Simulation summary

- MgZr2Tl (Fm-3m): DFT-r2SCAN formation energy 0.00 eV per atom
- LiS·H2O (Immm): DFT-r2SCAN volume 15.9 Å³ per atom